Within DFT-r2SCAN, NbMo2TiN4 in P2/m is found to have a mean density of states in a window of roughly ±0.4 eV centred on E_F of 0.319 states/eV per atom.